First-principles data

Compound  Symmetry  Case  measured  Theory  Remark  Defect formation energy [eV]
AlIn3Ga2Te4S4  Pm  Ga_{S}× defect (site 2 of 4), 28-atom cell, from the pure elements  -  PBE  -  1.37
NbW2Mo  C2/m  Nb_{Mo}× defect, 32-atom cell, from the pure elements  -  PET-MAD-S 1.6 (machine-learned potential)  -  -0.04
MoSSe  Cm  neutral Se vacancy (site 2 of 3), 27-atom cell, from the pure elements  -  PET-OMat-S+D3(BJ) (machine-learned potential)  -  2.99
TiMoS3Se  P3m1  S_{Mo}× defect, 24-atom cell, from the pure elements  -  PET-OMAD-S (machine-learned potential)  doubtful: it includes the strain energy of another functional's geometry  5.25
Ge7Si  C2/m  V_{Ge}× defect (site 4 of 5), 32-atom cell, Ge-rich  -  PBE  doubtful: it includes the strain energy of another functional's geometry  2.11
Cs2Ge2Cl3Br3  Cm  neutral Br-on-Cl antisite (1-fold site), 30-atom cell, from the pure elements  -  PBE  doubtful: it includes the strain energy of another functional's geometry  0.39
Sc2In2GaN5  Cm  In_{Sc}× defect (site 1 of 2), 30-atom cell, from the pure elements  -  PBEsol  -  4.46
STO  Amm2  V_{Sr}× defect, 40-atom cell, from the pure elements  -  SevenNet-l3i5 (machine-learned potential)  -  8.20
InGa2Al3N6  Cm  neutral Al vacancy (site 3 of 3), 36-atom cell, from the pure elements  -  WC  doubtful: it includes the strain energy of another functional's geometry  9.53
alpha-titanium  -  V_{Ti}× defect, 36-atom cell, from the pure elements  Ti (P63/mmc): vacancy formation energy 1.27 eV  MEAM (force field)  -  1.82
Ta2Nb2C3  R3m  V_{Ta}× defect (3-fold site), 28-atom cell, from the pure elements  -  MACE-MPA-0 (machine-learned potential)  -  4.20
GeSi4  Cm  V_{Ge}× defect (site 2 of 2), 30-atom cell, Si-rich  -  AM05  doubtful: it includes the strain energy of another functional's geometry  3.61
ZrTiSe2Te2  P2/m  V_{Zr}× defect, under -0.8% of biaxial strain in the (001) plane (on the ordered crystal's own axes), 24-atom cell, from the pure elements  -  LDA  doubtful: it includes the strain energy of another functional's geometry  4.82
YScSi2O7  C2  O_{i}× defect, 33-atom cell, from the pure elements  -  r²SCAN+rVV10  doubtful: it includes the strain energy of another functional's geometry  1.60
zinc chromite  I4_1/amd  V_{O}× defect, 28-atom cell, from the pure elements  -  PBE  -  4.53
AlB2-type magnesium diboride  P6/mmm  H_{i}× defect, 24-atom cell, B-rich  -  PBE  doubtful: it includes the strain energy of another functional's geometry  0.92
In2Ga2P3As  R3m  neutral In vacancy (next to 4 P), 32-atom cell, from the pure elements  -  PBEsol  -  3.52
Ge7Si3  R3m  neutral Si vacancy (site 2 of 3), 30-atom cell, Si-rich  -  PBE  doubtful  2.62
corundum-type indium(III) oxide  R-3c  V_{In}× defect, 30-atom cell, O-rich  -  PBE  -  4.50
yttrium orthoaluminate  R32  V_{Y}× defect, 40-atom cell, from the pure elements  -  r2SCAN  -  11.36
TaSiAs  P4/nmm  B_{i}× defect, under +1% of biaxial strain in the (001) plane, 24-atom cell, from the pure elements  -  SCAN  doubtful: it includes the strain energy of another functional's geometry  2.56
HZO  P-4m2  V_{O}× defect (10-fold site), under +2.4% of biaxial strain in the (001) plane, 48-atom cell, from the pure elements  -  optB86b-vdW  doubtful: it includes the strain energy of another functional's geometry  6.14
Zn3In2O6  R3m  V_{O}× defect (site 6 of 6), 33-atom cell, from the pure elements  -  MACE-MPA-0 (machine-learned potential)  -  4.18
CdZnSeTe  R3m  Cd_{Zn}× defect, 28-atom cell, from the pure elements  -  PBEsol  -  0.17
TiAl2  Cmmm  neutral Al vacancy (site 3 of 3), 36-atom cell, Ti-rich  -  PBE  -  1.76
C15 SrRh2  -  C_{i}× defect, 24-atom cell, Sr-rich  -  rVV10  doubtful: it includes the strain energy of another functional's geometry  0.39
MoNiP  P-62m  V_{P}× defect (3-fold site), 27-atom cell, from the pure elements  -  PBE  doubtful: it includes the strain energy of another functional's geometry  2.64
NbWAl6  Cmmm  V_{Al}× defect (site 3 of 3), 32-atom cell, from the pure elements  -  r2SCAN  -  0.57
NaCl-type tin arsenide  -  As_{Sn}× defect, 32-atom cell, As-rich  -  LDA  doubtful: it includes the strain energy of another functional's geometry  0.35
SnGe5  P3m1  V_{Ge}× defect (site 5 of 5), 24-atom cell, Ge-rich  -  MACE-MPA-0 (machine-learned potential)  -  0.70
TaNbC  P2/m  neutral C vacancy (next to 4 Nb and 2 Ta), 24-atom cell, from the pure elements  -  SevenNet-0 (machine-learned potential)  -  1.70
Mn3Si  Fm-3m  neutral Mn vacancy (next to 4 Mn and 4 Si), 32-atom cell, Mn-rich  -  MACE-MPA-0 (machine-learned potential)  -  1.18